Simulation summary

the reaction CH3OH* → CH3* + OH* on Mo(321) precovered with 6.3 I per nm², 1.11 nm² cell / harmonic transition-state theory on r2SCAN+rVV10//rev-vdW-DF2 (remark: the same calculation in rev-vdW-DF2 missed its lab check on clean surfaces' barriers; a structure isn't fully relaxed; the program warned about an electronic state) / log10 of the rate constant of the forward reaction in s⁻¹ at 200 °C: 3.3 / log10 of the rate constant of the forward reaction in s⁻¹ at 300 °C: 5.2 / log10 of the rate constant of the forward reaction in s⁻¹ at 400 °C: 6.6 / log10(k$_{rev}$/s⁻¹) at 300 °C, per site at unit coverages: -8.4 / log₁₀ of the reaction probability per gas-surface collision at 300 °C, without blocking by the layer: -4.1
the reaction Cu(iPr-amd)* → Cu(CH3CH(CH2)NC(CH3)NCH(CH3)CH3)* + H* on Al-terminated θ-CuAl2(001) precovered with 5.5 C2H5 per nm², 1.83 nm² cell, iPr-amd: N,N'-diisopropylacetamidinate / harmonic transition-state theory on optB88-vdW//rev-vdW-DF2 (remark: the same calculation in rev-vdW-DF2 missed its lab check on clean surfaces' barriers; the surface itself rearranges; the layer rearranges into a higher form than its reference, and a lower one may exist; an adsorbed state may be short-lived; may be too fast, as any rise to the separated fragments isn't counted) / log10 of the rate constant of the forward reaction in s⁻¹ at 200 °C: -6.8 / log10 of the rate constant of the forward reaction in s⁻¹ at 300 °C: -3.4 / log10 of the rate constant of the forward reaction in s⁻¹ at 400 °C: -1.0